Bi2Cr3O12 (C2/c) | HSE06 | calculated band gap: 2.60 eV
Li2Nb4O11 (C2/c, No. 15) | r2SCAN | calculated band gap: 3.14 eV
LuScCl6 (R-3, No. 148) | r2SCAN | calculated band gap: 4.00 eV
Sr3Hg12TeS14 (C2, No. 5) | HSE06 | calculated band gap: 2.09 eV
W4Co15 (P6_3/m, No. 176) | r2SCAN | calculated band gap: 0.00 eV
Ba3TaF11 (Fmmm, No. 69) | r2SCAN+rVV10 | calculated band gap: 5.48 eV
Re3TcGa2Al2Si4 (P4mm, No. 99) | HSE06 | calculated band gap: 0.82 eV
Li3CuS2 (Ibam, No. 72) | HSE06 | calculated band gap: 3.10 eV
KBa3Sb2BO3 (P-6m2, No. 187) | HSE06 | calculated band gap: 1.14 eV
LuAM (Lu4Al2O9) | HSE06 | calculated band gap: 5.77 eV
Mn2Co5Ir13 (R3m) | r2SCAN | calculated band gap: 0.00 eV
Y4O3(O2)3 (C2/m, No. 12) | r2SCAN+rVV10 | calculated band gap: 2.88 eV